Calculated properties

* Ga2AlSb3 (#119): HSE06@PBE computed E_g^dir 1.022 eV
* AuLi2AsSe4 (#111): SevenNet-l3i5 (machine-learned potential) (remark: without LO-TO splitting) highest Γ-point phonon frequency 316 cm^-1
* CsLiTe2 (#194): MACE-MPA-0 (machine-learned potential) heat of formation -0.72 eV atom⁻¹
* ScInN2 (#123), +1% uniaxial strain parallel to [001]: HSE03 computed bandgap energy 1.44 eV
* NbWS2Se2 (P-6m2), +2% biaxial strain in the (0001) plane: GFN1-xTB (tight binding) density of electronic states g(E) within roughly 0.2 eV on either side of the Fermi level 0.844 states/eV per atom, E(ε) − E(0) 7.518 meV/atom, mean in-plane stress σ_∥ (positive = tensile) 3.264 GPa
* Te (#55), under an applied pressure of 4 GPa: WC (remark: doubtful: differences from other cells or methods may come from unequal k-meshes, smearings or other settings) density of electronic states g(E) within roughly 0.4 eV on either side of the Fermi level 0.530 states/eV per atom
* Mg3ZnSi2O8 (#166), +0.8% (0001) biaxial strain: HSE06@PBE computed E_g^dir 5.298 eV
* B2NP (#38): HSEsol computed E_g^dir 1.874 eV
* H2HfWO6 (#148): PBEsol average electron effective mass 0.62 m_e
* W3MoS8 (#187), +0.75% (0001) biaxial strain: GFN1-xTB (tight binding) V/N 17.4 Å³ per atom
* La4O3S3 (#10), under an applied pressure of 3 GPa: PBEsol V/N 20.3 Å³ per atom
* CdCo4O5 (#119): r2SCAN mass per unit volume 5.675 g/cm^3, average nearest-neighbor distance 1.992 Å, cell parameter a 3.321 Å, unit-cell edge length c 22.72 Å, Co-site bond length averaged over the 4 nearest neighbours 1.970 Å
* 1T-HfS2 (P-3m1): PBE+D3(BJ) V/N 21.5 Å³ per atom
* TlSe-type TlS: PBEsol (remark: without LO-TO splitting) highest Γ-point phonon frequency 295 cm^-1
* In4Ga2As3Sb3 (#38): r2SCAN+D3(BJ) density of electronic states g(E) within roughly 0.4 eV on either side of the Fermi level 0.272 states/eV per atom
* SnGe2N4 (#74), -1% (001) biaxial strain: LDA directionally averaged hole effective mass (harmonic mean) 0.745 m_e
* PtNiSi2 (Pmn21), -0.75% uniaxial strain along [010]: PBE density of electronic states g(E) within roughly 0.2 eV on either side of the Fermi level 0.271 states/eV per atom
* CoPb3Bi (P42/mnm): PBE cell parameter a 11.41 Å, unit-cell edge length c 4.132 Å
* Cd2SeTe (P-4m2): AM05 (remark: doubtful: it includes the strain energy of another functional's geometry) structural energy difference relative to the R3m form -3.36 meV/atom
* ScAlN2 (#141): PBEsol average electron effective mass 0.35 m_e
* Pb2BiTaO6 (#123): r2SCAN density of electronic states g(E) within roughly 0.2 eV on either side of the Fermi level 0.158 states/eV per atom
* L12 Ni3Fe (Pm-3m): MACE-MPA-0 (machine-learned potential) isotropic aggregate V_P 6.367 km/s, transverse elastic wave velocity in the polycrystal 3.459 km/s, Θ_D (elastic) 514.1 K [measured: Ni3Fe (phase not stated): Debye temperature 400 K (calorimetric, approximate value, specific heat)]
* SrCeO3 (#156): PBE directionally averaged hole effective mass (harmonic mean) 3.110 m_e
* Cd2MgS2Se (#156): PET-OMAD-S (machine-learned potential) V/N 25.1 Å³ per atom
* WGeSi (#107), under an applied pressure of 12 GPa: r2SCAN volume change -4.982 %
* SrSnO2 (Cmc21): rVV10 heat of formation -2.15 eV atom⁻¹
* Be4Se3S (P-43m), -2% biaxial strain in the (111) plane: PET-OMat-S (machine-learned potential) V/N 16.1 Å³ per atom
* HfZrTi2Si8 (Amm2), +2% biaxial strain in the (001) plane: r2SCAN cell parameter a 7.362 Å, b-axis lattice constant 3.670 Å, unit-cell edge length c 13.96 Å, mass per unit volume 5.194 g/cm^3, average nearest-neighbor distance 2.563 Å, smallest first-neighbour distance of titanium 2.653 Å
* In2AlN3 (#119): MACE-MPA-0+D3(BJ) (machine-learned potential) heat of formation -0.49 eV atom⁻¹
* Ru3Co2 (#164): LDA (remark: doubtful: it includes the strain energy of another functional's geometry) heat of formation 0.64 eV atom⁻¹
* Mo3Mn3Pt2 (P-6m2), +2.4% uniaxial strain along [1-100]: PBEsol V/N 13.6 Å³ per atom
* MgZnO2 (#156): PBE directionally averaged hole effective mass (harmonic mean) 0.816 m_e